Computed values

Boltzmann equation in the hybrid HSE06 gives CuZnF4 in C2/m, No. 12 (temperature: 300) (remark: without scattering by spins) a mean lattice thermal conductivity at 300 K by the Boltzmann equation in HSE06 of 5.51 W/(m K), a lattice thermal conductivity in HSE06 at 300 K in the worst direction of 3.87 W/(m K) and a ratio of the lattice thermal conductivity in HSE06 at 300 K in the best direction to that in the worst of 1.8.
Boltzmann equation in the hybrid HSE06+D3 gives Re2SeS3 in P-1 (temperature: 300) a mean lattice thermal conductivity at 300 K by the Boltzmann equation in HSE06 of 38.29 W/(m K), a lattice thermal conductivity in its worst direction at 300 K by the Boltzmann equation in HSE06 of 2.56 W/(m K), a ratio of the best direction's lattice thermal conductivity to the worst's at 300 K by the Boltzmann equation in HSE06 of 24.77, a mean width of the phonons, as a share of their frequency, at 300 K by the Boltzmann equation in HSE06 of 0.24 % and a share of the lattice thermal conductivity that is tunnelling between modes at 300 K by the Boltzmann equation in HSE06 of 0.43 %.
Boltzmann equation in the hybrid HSE06 predicts that Mg2HgCdS4 in I-42m, No. 121 (temperature: 300) has a mean lattice thermal conductivity at 300 K by the Boltzmann equation in HSE06 of 4.98 W/(m K), a lattice thermal conductivity in its worst direction at 300 K by the Boltzmann equation in HSE06 of 3.00 W/(m K), a ratio of the best direction's lattice thermal conductivity to the worst's at 300 K by the Boltzmann equation in HSE06 of 1.99, a mean width of the phonons, as a share of their frequency, at 300 K by the Boltzmann equation in HSE06 of 2.03 % and a share of the lattice thermal conductivity that is tunnelling between modes at 300 K by the Boltzmann equation in HSE06 of 2.53 %.
Boltzmann equation in the hybrid HSE06 gives Li2CuTaSe4 in P-42m (temperature: 300) a mean lattice thermal conductivity at 300 K by the Boltzmann equation in HSE06 of 3.79 W/(m K), a lattice thermal conductivity in HSE06 at 300 K in the worst direction of 2.35 W/(m K), a ratio of the lattice thermal conductivity in HSE06 at 300 K in the best direction to that in the worst of 2.8, a mean width of the phonons, as a share of their frequency, in HSE06 at 300 K of 2.5 % and a share of the lattice thermal conductivity that is tunnelling between modes at 300 K by the Boltzmann equation in HSE06 of 1.64 %.
Boltzmann equation in the hybrid HSE06 predicts that Cu3TiTa3O11 in Cc, No. 9 (temperature: 300) has a mean lattice thermal conductivity at 300 K by the Boltzmann equation in HSE06 of 2.06 W/(m K), a mean width of the phonons, as a share of their frequency, at 300 K by the Boltzmann equation in HSE06 of 3.11 % and a share of the lattice thermal conductivity that is tunnelling between modes at 300 K by the Boltzmann equation in HSE06 of 36.18 %.
Boltzmann equation in the hybrid HSE06 gives HfZr2Ta2O11 in C2, No. 5 (temperature: 300) a mean lattice thermal conductivity at 300 K by the Boltzmann equation in HSE06 of 8.39 W/(m K), a lattice thermal conductivity in its worst direction at 300 K by the Boltzmann equation in HSE06 of 2.58 W/(m K), a ratio of the best direction's lattice thermal conductivity to the worst's at 300 K by the Boltzmann equation in HSE06 of 4.45, a mean width of the phonons, as a share of their frequency, at 300 K by the Boltzmann equation in HSE06 of 1.98 % and a share of the lattice thermal conductivity that is tunnelling between modes at 300 K by the Boltzmann equation in HSE06 of 6.67 %.
Boltzmann equation in the hybrid HSE06 gives PtSnS in Pca21, No. 29 (temperature: 300) a mean lattice thermal conductivity at 300 K by the Boltzmann equation in HSE06 of 16.94 W/(m K), a lattice thermal conductivity in its worst direction at 300 K by the Boltzmann equation in HSE06 of 14.83 W/(m K), a ratio of the best direction's lattice thermal conductivity to the worst's at 300 K by the Boltzmann equation in HSE06 of 1.29, a mean width of the phonons, as a share of their frequency, at 300 K by the Boltzmann equation in HSE06 of 0.27 % and a share of the lattice thermal conductivity that is tunnelling between modes at 300 K by the Boltzmann equation in HSE06 of 0.27 %.
Boltzmann equation in the hybrid HSE06+D3 predicts that stannic fluoride in I4/mmm, No. 139 (temperature: 300) has a mean lattice thermal conductivity at 300 K by the Boltzmann equation in HSE06 of 6.58 W/(m K), a lattice thermal conductivity in its worst direction at 300 K by the Boltzmann equation in HSE06 of 1.75 W/(m K), a ratio of the best direction's lattice thermal conductivity to the worst's at 300 K by the Boltzmann equation in HSE06 of 5.13, a mean width of the phonons, as a share of their frequency, at 300 K by the Boltzmann equation in HSE06 of 2.97 % and a share of the lattice thermal conductivity that is tunnelling between modes at 300 K by the Boltzmann equation in HSE06 of 4.40 %.
Boltzmann equation in the hybrid HSE06 gives lanthanum aluminium oxide in Imma, No. 74 (temperature: 300, grain: 20) a mean lattice thermal conductivity at 300 K by the Boltzmann equation in HSE06 of 9.79 W/(m K), a lattice thermal conductivity in its worst direction at 300 K by the Boltzmann equation in HSE06 of 8.53 W/(m K), a ratio of the best direction's lattice thermal conductivity to the worst's at 300 K by the Boltzmann equation in HSE06 of 1.22, a mean width of the phonons, as a share of their frequency, at 300 K by the Boltzmann equation in HSE06 of 2.17 %, a share of the lattice thermal conductivity that is tunnelling between modes at 300 K by the Boltzmann equation in HSE06 of 7.54 % and a mean lattice thermal conductivity in HSE06 at 300 K in grains of 20 nm of 6.3 W/(m K). In the lab, LaAlO3 (R-3c) shows a thermal conductivity of 0.32 W/(cm K) (single crystal, substrate at superconducting YBCO bolometer operating temperature).
Boltzmann equation in the hybrid HSE06 gives Si5C6 in R-3c, No. 167 (temperature: 300) a mean lattice thermal conductivity at 300 K by the Boltzmann equation in HSE06 of 156.22 W/(m K), a lattice thermal conductivity in its worst direction at 300 K by the Boltzmann equation in HSE06 of 154.10 W/(m K), a ratio of the best direction's lattice thermal conductivity to the worst's at 300 K by the Boltzmann equation in HSE06 of 1.02, a mean width of the phonons, as a share of their frequency, at 300 K by the Boltzmann equation in HSE06 of 0.17 % and a share of the lattice thermal conductivity that is tunnelling between modes at 300 K by the Boltzmann equation in HSE06 of 0.59 %.
Boltzmann equation in the hybrid HSE06 gives brannerite-type MgV2O6 in C2/m (temperature: 300) (remark: relaxed again to an a axis 7% longer than its try's) a mean lattice thermal conductivity at 300 K by the Boltzmann equation in HSE06 of 2.62 W/(m K), a lattice thermal conductivity in HSE06 at 300 K in the worst direction of 1.50 W/(m K), a ratio of the lattice thermal conductivity in HSE06 at 300 K in the best direction to that in the worst of 2.5, a mean width of the phonons, as a share of their frequency, in HSE06 at 300 K of 6.8 % and a share of the lattice thermal conductivity that is tunnelling between modes at 300 K by the Boltzmann equation in HSE06 of 19.76 %.
Boltzmann equation in the hybrid HSE06 gives zircon-type lutetium vanadate in I41/amd, No. 141 (temperature: 300) a mean lattice thermal conductivity at 300 K by the Boltzmann equation in HSE06 of 6.39 W/(m K), a lattice thermal conductivity in its worst direction at 300 K by the Boltzmann equation in HSE06 of 5.97 W/(m K), a ratio of the best direction's lattice thermal conductivity to the worst's at 300 K by the Boltzmann equation in HSE06 of 1.21, a mean width of the phonons, as a share of their frequency, at 300 K by the Boltzmann equation in HSE06 of 2.26 % and a share of the lattice thermal conductivity that is tunnelling between modes at 300 K by the Boltzmann equation in HSE06 of 4.83 %. Experimentally, it has a thermal conductivity of 7.5 W/(m K) (single crystal, along a, undoped, approximate literature average).
Boltzmann equation in the hybrid HSE06 gives MgZn2O3 in Cmc21, No. 36 (temperature: 300) a mean lattice thermal conductivity at 300 K by the Boltzmann equation in HSE06 of 29.59 W/(m K), a lattice thermal conductivity in its worst direction at 300 K by the Boltzmann equation in HSE06 of 27.46 W/(m K), a ratio of the best direction's lattice thermal conductivity to the worst's at 300 K by the Boltzmann equation in HSE06 of 1.20, a mean width of the phonons, as a share of their frequency, at 300 K by the Boltzmann equation in HSE06 of 0.91 % and a share of the lattice thermal conductivity that is tunnelling between modes at 300 K by the Boltzmann equation in HSE06 of 0.68 %.
Boltzmann equation in the hybrid HSE06 gives cristobalite-type phosphoryl nitride in I212121, No. 24 (temperature: 300) a mean lattice thermal conductivity at 300 K by the Boltzmann equation in HSE06 of 52.79 W/(m K), a lattice thermal conductivity in its worst direction at 300 K by the Boltzmann equation in HSE06 of 46.83 W/(m K), a ratio of the best direction's lattice thermal conductivity to the worst's at 300 K by the Boltzmann equation in HSE06 of 1.25, a mean width of the phonons, as a share of their frequency, at 300 K by the Boltzmann equation in HSE06 of 0.70 % and a share of the lattice thermal conductivity that is tunnelling between modes at 300 K by the Boltzmann equation in HSE06 of 0.00 %.
Boltzmann equation in the hybrid HSE06 predicts that BaPt2S3 in P41212 (temperature: 300) has a mean lattice thermal conductivity at 300 K by the Boltzmann equation in HSE06 of 1.19 W/(m K), a lattice thermal conductivity in its worst direction at 300 K by the Boltzmann equation in HSE06 of 0.98 W/(m K), a ratio of the best direction's lattice thermal conductivity to the worst's at 300 K by the Boltzmann equation in HSE06 of 1.31, a mean width of the phonons, as a share of their frequency, at 300 K by the Boltzmann equation in HSE06 of 3.82 % and a share of the lattice thermal conductivity that is tunnelling between modes at 300 K by the Boltzmann equation in HSE06 of 23.21 %.
Boltzmann equation in the hybrid HSE06 predicts that brownmillerite Sr2ScGaO5 (temperature: 300) has a mean lattice thermal conductivity at 300 K by the Boltzmann equation in HSE06 of 2.88 W/(m K), a lattice thermal conductivity in its worst direction at 300 K by the Boltzmann equation in HSE06 of 2.76 W/(m K), a ratio of the best direction's lattice thermal conductivity to the worst's at 300 K by the Boltzmann equation in HSE06 of 1.09, a mean width of the phonons, as a share of their frequency, in HSE06 at 300 K of 3.5 % and a share of the lattice thermal conductivity that is tunnelling between modes at 300 K by the Boltzmann equation in HSE06 of 20.74 %.
Boltzmann equation in the hybrid HSE06 predicts that YScB2N4 in R-3m, No. 166 (temperature: 300) has a mean lattice thermal conductivity at 300 K by the Boltzmann equation in HSE06 of 22.62 W/(m K), a lattice thermal conductivity in its worst direction at 300 K by the Boltzmann equation in HSE06 of 20.43 W/(m K), a ratio of the best direction's lattice thermal conductivity to the worst's at 300 K by the Boltzmann equation in HSE06 of 1.32, a mean width of the phonons, as a share of their frequency, at 300 K by the Boltzmann equation in HSE06 of 1.28 % and a share of the lattice thermal conductivity that is tunnelling between modes at 300 K by the Boltzmann equation in HSE06 of 1.76 %.
Boltzmann equation in the hybrid HSE06 predicts that YCo3O6 in C2/m (temperature: 300) has a mean lattice thermal conductivity at 300 K by the Boltzmann equation in HSE06 of 34.91 W/(m K), a lattice thermal conductivity in HSE06 at 300 K in the worst direction of 16.59 W/(m K), a ratio of the lattice thermal conductivity in HSE06 at 300 K in the best direction to that in the worst of 3, a mean width of the phonons, as a share of their frequency, in HSE06 at 300 K of 0.5 % and a share of the lattice thermal conductivity that is tunnelling between modes at 300 K by the Boltzmann equation in HSE06 of 0.70 %.
Boltzmann equation in the hybrid HSE06 gives CaCo6O12 in P-1, No. 2 (temperature: 300) (remark: without scattering by spins) a mean lattice thermal conductivity at 300 K by the Boltzmann equation in HSE06 of 30.57 W/(m K), a lattice thermal conductivity in its worst direction at 300 K by the Boltzmann equation in HSE06 of 3.58 W/(m K) and a ratio of the best direction's lattice thermal conductivity to the worst's at 300 K by the Boltzmann equation in HSE06 of 13.10.
Boltzmann equation in the hybrid HSE06 gives ordered Mg0.5Zn0.5F2 in Cmmm, No. 65 (temperature: 300) a mean lattice thermal conductivity at 300 K by the Boltzmann equation in HSE06 of 9.64 W/(m K), a lattice thermal conductivity in its worst direction at 300 K by the Boltzmann equation in HSE06 of 7.95 W/(m K), a ratio of the best direction's lattice thermal conductivity to the worst's at 300 K by the Boltzmann equation in HSE06 of 1.61, a mean width of the phonons, as a share of their frequency, at 300 K by the Boltzmann equation in HSE06 of 2.30 % and a share of the lattice thermal conductivity that is tunnelling between modes at 300 K by the Boltzmann equation in HSE06 of 4.00 %.
Boltzmann equation in the hybrid HSE06 gives ordered Mg0.5Zn0.5S in I-42d, No. 122 (temperature: 300) a mean lattice thermal conductivity at 300 K by the Boltzmann equation in HSE06 of 14.79 W/(m K), a lattice thermal conductivity in its worst direction at 300 K by the Boltzmann equation in HSE06 of 14.39 W/(m K), a ratio of the best direction's lattice thermal conductivity to the worst's at 300 K by the Boltzmann equation in HSE06 of 1.08, a mean width of the phonons, as a share of their frequency, at 300 K by the Boltzmann equation in HSE06 of 0.98 % and a share of the lattice thermal conductivity that is tunnelling between modes at 300 K by the Boltzmann equation in HSE06 of 1.35 %.
Boltzmann equation in the hybrid HSE06 gives Na2InHf2N4F in R-3m, No. 166 (temperature: 300) a mean lattice thermal conductivity at 300 K by the Boltzmann equation in HSE06 of 9.42 W/(m K), a lattice thermal conductivity in HSE06 at 300 K in the worst direction of 2.04 W/(m K), a ratio of the lattice thermal conductivity in HSE06 at 300 K in the best direction to that in the worst of 6.4, a mean width of the phonons, as a share of their frequency, in HSE06 at 300 K of 2.2 % and a share of the lattice thermal conductivity that is tunnelling between modes at 300 K by the Boltzmann equation in HSE06 of 3.01 %.
Boltzmann equation in the hybrid HSE06 gives α-CsSb in P212121 (temperature: 300) a mean lattice thermal conductivity at 300 K by the Boltzmann equation in HSE06 of 0.24 W/(m K), a lattice thermal conductivity in its worst direction at 300 K by the Boltzmann equation in HSE06 of 0.18 W/(m K), a ratio of the best direction's lattice thermal conductivity to the worst's at 300 K by the Boltzmann equation in HSE06 of 2.07, a mean width of the phonons, as a share of their frequency, at 300 K by the Boltzmann equation in HSE06 of 4.80 % and a share of the lattice thermal conductivity that is tunnelling between modes at 300 K by the Boltzmann equation in HSE06 of 28.00 %.
Boltzmann equation in the hybrid HSE06 predicts that strontium zincate in Pnma, No. 62 (temperature: 300) has a mean lattice thermal conductivity at 300 K by the Boltzmann equation in HSE06 of 4.93 W/(m K), a lattice thermal conductivity in its worst direction at 300 K by the Boltzmann equation in HSE06 of 3.82 W/(m K), a ratio of the best direction's lattice thermal conductivity to the worst's at 300 K by the Boltzmann equation in HSE06 of 1.59, a mean width of the phonons, as a share of their frequency, at 300 K by the Boltzmann equation in HSE06 of 2.85 % and a share of the lattice thermal conductivity that is tunnelling between modes at 300 K by the Boltzmann equation in HSE06 of 6.71 %.
Boltzmann equation in the hybrid HSE06 predicts that molybdic anhydride in I4/m, No. 87 (temperature: 300) has a mean lattice thermal conductivity at 300 K by the Boltzmann equation in HSE06 of 3.55 W/(m K), a lattice thermal conductivity in its worst direction at 300 K by the Boltzmann equation in HSE06 of 1.92 W/(m K), a ratio of the best direction's lattice thermal conductivity to the worst's at 300 K by the Boltzmann equation in HSE06 of 3.55, a mean width of the phonons, as a share of their frequency, at 300 K by the Boltzmann equation in HSE06 of 2.50 % and a share of the lattice thermal conductivity that is tunnelling between modes at 300 K by the Boltzmann equation in HSE06 of 8.76 %.
Boltzmann equation in the hybrid HSE06 gives LaTa3O6 in P6322, No. 182 (temperature: 300) a mean lattice thermal conductivity at 300 K by the Boltzmann equation in HSE06 of 27.35 W/(m K), a lattice thermal conductivity in its worst direction at 300 K by the Boltzmann equation in HSE06 of 8.02 W/(m K), a ratio of the best direction's lattice thermal conductivity to the worst's at 300 K by the Boltzmann equation in HSE06 of 4.62, a mean width of the phonons, as a share of their frequency, at 300 K by the Boltzmann equation in HSE06 of 0.46 % and a share of the lattice thermal conductivity that is tunnelling between modes at 300 K by the Boltzmann equation in HSE06 of 1.10 %.
Boltzmann equation in the hybrid HSE06 gives BaCd2Sb2 in Pnma, No. 62 (temperature: 300) a mean lattice thermal conductivity at 300 K by the Boltzmann equation in HSE06 of 0.59 W/(m K), a lattice thermal conductivity in its worst direction at 300 K by the Boltzmann equation in HSE06 of 0.43 W/(m K), a ratio of the best direction's lattice thermal conductivity to the worst's at 300 K by the Boltzmann equation in HSE06 of 2.07, a mean width of the phonons, as a share of their frequency, at 300 K by the Boltzmann equation in HSE06 of 4.45 % and a share of the lattice thermal conductivity that is tunnelling between modes at 300 K by the Boltzmann equation in HSE06 of 24.61 %.
Boltzmann equation in the hybrid HSE06 predicts that NbSbO5 in P-1, No. 2 (temperature: 300, grain: 50) has a mean lattice thermal conductivity at 300 K by the Boltzmann equation in HSE06 of 14.43 W/(m K), a lattice thermal conductivity in its worst direction at 300 K by the Boltzmann equation in HSE06 of 11.13 W/(m K), a ratio of the best direction's lattice thermal conductivity to the worst's at 300 K by the Boltzmann equation in HSE06 of 1.65, a mean width of the phonons, as a share of their frequency, at 300 K by the Boltzmann equation in HSE06 of 1.10 %, a share of the lattice thermal conductivity that is tunnelling between modes at 300 K by the Boltzmann equation in HSE06 of 2.00 % and a mean lattice thermal conductivity in grains of 50 nm at 300 K by the Boltzmann equation in HSE06 of 6.69 W/(m K).
Boltzmann equation in the hybrid HSE06 gives BaSrPbSi3O9 in P-1, No. 2 (temperature: 300) a mean lattice thermal conductivity at 300 K by the Boltzmann equation in HSE06 of 1.64 W/(m K), a lattice thermal conductivity in its worst direction at 300 K by the Boltzmann equation in HSE06 of 1.09 W/(m K), a ratio of the best direction's lattice thermal conductivity to the worst's at 300 K by the Boltzmann equation in HSE06 of 2.21, a mean width of the phonons, as a share of their frequency, in HSE06 at 300 K of 2.3 % and a share of the lattice thermal conductivity that is tunnelling between modes at 300 K by the Boltzmann equation in HSE06 of 14.47 %.
Boltzmann equation in the hybrid HSE06 gives aluminium nitride (temperature: 300) a mean lattice thermal conductivity at 300 K by the Boltzmann equation in HSE06 of 333.15 W/(m K), a lattice thermal conductivity in its worst direction at 300 K by the Boltzmann equation in HSE06 of 312.25 W/(m K), a ratio of the best direction's lattice thermal conductivity to the worst's at 300 K by the Boltzmann equation in HSE06 of 1.10, a mean width of the phonons, as a share of their frequency, at 300 K by the Boltzmann equation in HSE06 of 0.20 % and a share of the lattice thermal conductivity that is tunnelling between modes at 300 K by the Boltzmann equation in HSE06 of 0.00 %. Measurements on it find a thermal conductivity of 170 W/(m K) (packaging ceramic).
Boltzmann equation in the hybrid HSE06 predicts that zircon-type scandium orthovanadate (temperature: 300) has a mean lattice thermal conductivity at 300 K by the Boltzmann equation in HSE06 of 3.57 W/(m K), a lattice thermal conductivity in HSE06 at 300 K in the worst direction of 3.50 W/(m K), a ratio of the best direction's lattice thermal conductivity to the worst's at 300 K by the Boltzmann equation in HSE06 of 1.02, a mean width of the phonons, as a share of their frequency, at 300 K by the Boltzmann equation in HSE06 of 4.35 % and a share of the lattice thermal conductivity that is tunnelling between modes at 300 K by the Boltzmann equation in HSE06 of 21.47 %.
Boltzmann equation in the hybrid HSE06 gives magnesium germanium nitride in I-42d, No. 122 (temperature: 300, grain: 20) a mean lattice thermal conductivity at 300 K by the Boltzmann equation in HSE06 of 68.85 W/(m K), a lattice thermal conductivity in its worst direction at 300 K by the Boltzmann equation in HSE06 of 67.03 W/(m K), a ratio of the best direction's lattice thermal conductivity to the worst's at 300 K by the Boltzmann equation in HSE06 of 1.08, a mean width of the phonons, as a share of their frequency, at 300 K by the Boltzmann equation in HSE06 of 0.37 %, a share of the lattice thermal conductivity that is tunnelling between modes at 300 K by the Boltzmann equation in HSE06 of 0.57 % and a mean lattice thermal conductivity in HSE06 at 300 K in grains of 20 nm of 12.3 W/(m K).